LAK on r²SCAN geometries run on amorphous InGaZnO4 of low density (4.75 g/cm³), Zn atom (neighbours O at 1.92, 1.97 and 2.03 Å; nearest metal Ga at 2.87 Å; 3.82 Å from the defect) at an O vacancy holding one H (charge 0; as H on metal; the missing O was bonded to 1 Ga and 3 Zn; nearest metals Ga at 1.6 Å, Zn at 1.8 Å, Zn at 2.2 Å, Zn at 3.7 Å and Zn at 3.8 Å) (remark: a learned potential made the glass; this form is never the stable one in HSE06) finished: net s spin on the atom (in its PAW sphere) = 0.027 electrons, net p spin on the atom (in its PAW sphere) = 0.033 electrons, net d spin on the atom (in its PAW sphere) = 0.017 electrons
HSE06 on r²SCAN geometries run on Ga₂O₃ (amorphous), Ga atom (neighbours O at 1.82, 1.86 and 1.90 Å; nearest metal Ga at 2.94 Å; 4.78 Å from the defect) with the most spin in its sphere at an O vacancy holding one H (charge 0; as H on metal; the missing O was bonded to 3 Ga; nearest metals Ga at 1.8 Å, Ga at 1.8 Å, Ga at 1.9 Å, Ga at 3.1 Å and Ga at 3.7 Å) (remark: a learned potential made the glass; this form is never the stable one in HSE06) finished: net s spin on the atom (in its PAW sphere) = 0.129 electrons, net p spin on the atom (in its PAW sphere) = 0.123 electrons, net d spin on the atom (in its PAW sphere) = 0.010 electrons
r2SCAN run on gallium zinc oxide (amorphous, 1 Ga per 1 Zn), O atom (neighbours Ga at 1.85 Å (which has 4 O), Zn at 1.87 Å (4 O), Zn at 1.94 Å (4 O); 2.51 Å from the defect) at interstitial H (charge 0; as H on metal; nearest metals Zn at 1.8 Å, Zn at 1.9 Å, Zn at 3.0 Å, Ga at 3.2 Å and Zn at 3.3 Å) (remark: a learned potential made the glass; the structure isn't a minimum in HSE06; this form is never the stable one in HSE06) finished: net s spin on the atom (in its PAW sphere) = 0.004 electrons, net p spin on the atom (in its PAW sphere) = 0.102 electrons
LAK on r²SCAN geometries run on gallium zinc oxide (amorphous, 1 Ga per 5 Zn), Zn atom (neighbours O at 1.88, 1.98 and 2.04 Å; H at 1.60 Å; nearest metal Zn at 2.79 Å; 1.6 Å from the defect) at an O vacancy holding one H (charge 0; as H on metal; the missing O was bonded to 4 Zn; nearest metals Zn at 1.7 Å, Zn at 2.1 Å, Zn at 2.2 Å, Zn at 2.7 Å and Ga at 3.2 Å) (remark: a learned potential made the glass; it may ionize in a larger cell; this form is never the stable one in HSE06) finished: net s spin on the atom (in its PAW sphere) = 0.016 electrons, net p spin on the atom (in its PAW sphere) = 0.017 electrons, net d spin on the atom (in its PAW sphere) = 0.001 electrons
r2SCAN run on amorphous In-Ga-Zn-O (In:Ga:Zn = 1:3:2), Zn atom (neighbours O at 1.90, 1.91, 2.05 and 2.11 Å; nearest metal Ga at 2.69 Å; 1.44 Å from the defect) at an O vacancy (charge +1; the missing O was bonded to 2 Ga and 2 Zn; nearest metals Zn at 1.4 Å, Ga at 1.8 Å, Zn at 2.3 Å, Ga at 2.3 Å and Ga at 3.4 Å) (remark: a learned potential made the glass; this form is never the stable one in HSE06) finished: net s spin on the atom (in its PAW sphere) = 0.012 electrons, net p spin on the atom (in its PAW sphere) = 0.023 electrons, net d spin on the atom (in its PAW sphere) = 0.031 electrons
HSE06 on r²SCAN geometries run on amorphous In-Ga-Zn-O (In:Ga:Zn = 1:3:6), O atom (neighbours Ga at 1.85 Å (which has 4 O), Zn at 2.07 Å (5 O), In at 2.26 Å (5 O), Zn at 2.41 Å (4 O); 2.43 Å from the defect) at an O vacancy (charge +1; the missing O was bonded to 1 Ga and 2 Zn; nearest metals Zn at 1.6 Å, Ga at 1.8 Å, Zn at 2.4 Å, Zn at 2.6 Å and Ga at 2.8 Å) (remark: a learned potential made the glass; this form is never the stable one in HSE06) finished: net s spin on the atom (in its PAW sphere) = 0.006 electrons, net p spin on the atom (in its PAW sphere) = 0.075 electrons